Computed values

1. (110)-oriented Ti₄Ru₅Ge surface in P4/mmm, t_film = 8.6 Å: HSE06 calculated bandgap energy 0.00 eV
2. rock-salt PbS: r²SCAN cell length a 5.975 Å, calculated density 7.450 g/cc, average nearest-neighbour interatomic distance 2.987 Å, avg. distance from Pb to its 6 NNs 2.987 Å; vs experiment: a = 5.93 Å (single crystal, 300 K), density = 7.57 g/cm³ (galena, 295.55 K, natural galena)
3. Mg₂HgZnTe₄ in P3m1: PBEsol volume per atom 32.3 A^3/atom
4. rhombohedral LaAlO₃ in R3̄c: AM05 calculated maximum gap around the Fermi energy 3.806 eV, calculated occupied-unoccupied gap 3.806 eV; vs experiment: band gap = 5.6 eV (perovskite)
5. Mg₃Cd₃S₄Te₂ in P3m1, point defect Se_Te (next to 1 Cd and 3 Mg), site fraction 1/8: RS-DDH calculated maximum gap around the Fermi energy 1.197 eV, calculated occupied-unoccupied gap 1.197 eV
6. VMoO5 in P4/n, Br substituting for O (2-fold site), 1 in 20: PBEsol energy of substitution 2.43 eV
7. Y₂Pd₄GaGe₃ in C222, point defect As_Ge (4-fold site), site fraction 1/9: SevenNet-0 (machine-learned potential) energy of substitution 0.12 eV
8. Mn7FeB8 in Cm: PET-OMat-S (machine-learned potential) B_0 240 GPa
9. Ga₆PAs₄Sb in Cm, point defect Ge_Ga (site 1 of 6), site fraction 1/18: r²SCAN calculated maximum gap around the Fermi energy 0.514 eV, calculated occupied-unoccupied gap 0.000 eV
10. HfZr₂S₃Se₃, sheet: LDA calculated maximum gap around the Fermi energy 0.651 eV, calculated occupied-unoccupied gap 0.651 eV
11. Zr₃VS₈ in R3̄m, sheet, 2-layer slab: HSE06+D3(BJ) E_vac − E_VBM 6.82 eV
12. (101̄0)-oriented Sc₂Co₃Si surface in P6₃/mmc, t_film = 12.9 Å: HISS electronic DOS in a window of about ±0.2 eV centered on the Fermi energy 0.519 states/eV per atom